Calculated properties

[rev-vdW-DF2] the reaction BH2Cl* → BH2* + Cl* on Mo(110) (remark: this method missed its lab check; the saddle has no imaginary mode on a rigid slab): activation energy (E_a) relative to the adsorbed reactant state = 0.14 eV, energy of the activated complex relative to the reactant in the gas phase = -2.59 eV
[RPBE//r2SCAN+rVV10] Si(111), with one H on each top Si atom, etch step (*Si)Si(OH)3 + H2O(g) + H2O(g) → *SiH + H2O(g) + Si(OH)4(g) (H2O breaking the last Si-Si back bond, with a second H2O as the proton's relay; once the site has reacted with 2 H2O), 1.15 nm² cell (remark: r2SCAN+rVV10 missed its lab check on barriers): activation barrier (from an intermediate) = 1.50 eV, saddle-point energy relative to the separated-reactant asymptote = 0.82 eV
[harmonic transition-state theory on r2SCAN+rVV10//rev-vdW-DF2] the reaction Rh(hfac)(CO)2* → Rh(CF3C(O)CC(CF3)O)(CO)2* + H* on Rh(211), hfac: hexafluoroacetylacetonate (remark: the same calculation in rev-vdW-DF2 missed its lab check on barriers; the slab's lower magnetic state isn't used): lg(k_fwd/s⁻¹) at 200 °C = 1.1, lg(k_fwd/s⁻¹) at 300 °C = 3.2, lg(k_fwd/s⁻¹) at 400 °C = 4.6, lg(k_rev/s⁻¹) at 300 °C, site-normalised, unit coverages = 1.4, log₁₀ of the surface reaction probability per collision from the gas phase at 300 °C = 0.0
[HSE] an O vacancy near the interface of amorphous SiO2 on amorphous InGaZnO4, 1.2 Å into the amorphous InGaZnO4 from interface 2, at a site bonded to 3 In (remark: one site in one model; one charge is only metastable; the glass itself may hold the carrier; an unsure charge correction; this method missed its lab check; includes rebonding): vertical charge transition level above the VBM of amorphous InGaZnO4 (charge -1 → 0) = 1.58 eV, reorganization energy in the final charge state, q = -1 → 0 = 1.94 eV, ΔQ between the relaxed geometries of charge states 0 and -1 = 30.0 amu^½ Å
[PBEsol ΔSCF on r2SCAN+rVV10 geometries] bare W(110), Si atom (in H7NSi3; bonded to 2 H and N, and to 2 W of the surface; Si-N 1.82 Å, Si-surface W 2.53 to 2.65 Å) of reacted trisilylamine (split into H8NSi3 (on W) and H (on W)), coverage 0.88 per nm² (remark: not checked against measurements; other products may be lower): ΔE_B(Si 2p3/2) relative to Si bound to 3 H and N in gaseous SiH3(NSi2H6), after adding the work function Φ of the adsorbate-free surface = -1.61 eV
[r²SCAN] monoclinic hafnium oxide, Mn_Hf, total spin moment of 4 μB in the -1 charge state and 5 μB in the -2 charge state (remark: from an extrapolated curve; such barriers missed their lab check, and real ones can be far lower): classical barrier for electron capture at charge state -1 (configuration-coordinate diagram) = 0.11 eV
[r2SCAN+rVV10] polar orthorhombic (Pca21) ZrO2 with Y on 6.25% of the cation sites, Ge on 3.12% of the cation sites and compensating vacancies on 1.56% of the O sites, stress-free, one quasi-random Zr29Y2GeO63 cell: ⟨Z*⟩ of Y = 4.03 e, ⟨Z*⟩ of Zr = 5.34 e, ⟨Z*⟩ of Ge = 3.98 e, ⟨Z*⟩ of O = -2.65 e
[CCSD(T)//ωB97X-D3(BJ)] gas-phase ion-pair dissociation e⁻ + GeF2(OH) → GeF(OH)⁺ + F⁻ + e⁻ (remark: not checked against measurements): thermochemical reaction threshold ΔE(0 K) = 10.25 eV
[ωB97M-V//ωB97X-D3(BJ)] gas-phase dissociative ionization e⁻ + IrCp(N2) → IrCp⁺ + N2 + 2 e⁻ (remark: not checked against measurements): thermochemical reaction threshold ΔE(0 K) = 7.77 eV
[ωB97M-V//ωB97X-D3(BJ)] the gas-phase dissociative electron attachment e⁻ + GaF2Br → GaFBr⁻ + F (remark: not checked against measurements): thermochemical reaction threshold ΔE(0 K) = 2.00 eV
[DD-RSH-CAM] ZB indium phosphide, Bi_In (remark: spin-orbit coupling matters here, and is left out): (+2/+1) level relative to the valence band maximum = 0.40 eV, (+2/+1) level's depth below the conduction band minimum = 1.05 eV, (+1/0) level relative to the valence band maximum = 0.87 eV, (+1/0) level's depth below the conduction band minimum = 0.58 eV
[RPA+rSE@PBEsol//r2SCAN+rVV10] H2O on amorphous Si3N4 with fluorine at 4.3 per nm² and NH at 4.3 per nm², adsorbed as the whole molecule, 0.86 per square nanometre (remark: not checked against measurements; one small patch, and a learned potential made the glass; the surface is metastable, as it has a lower form; at best metastable, as a reacted form is lower in r2SCAN+rVV10): adsorption energy (negative if bound) = -0.58 eV